DFT results

| Compound | Case | Functional | Remark | Proportion of Sb 5p character in the extra electron's orbital in the optimised anion structure [%] | Proportion of N 2p character in the extra electron's orbital in the optimised anion structure [%] | Proportion of C 2p character in the extra electron's orbital in the optimised anion structure [%] | r.m.s. radius of the attached electron's orbital in the geometry-optimised anion [Å] |
|---|---|---|---|---|---|---|---|
| gaseous SbMe2(NHtBu) | name: (tert-butylamido)dimethylantimony | ωB97M-V//ωB97X-D3(BJ) | the ion is at best metastable | 57 | 17 | 10 | 2.3 |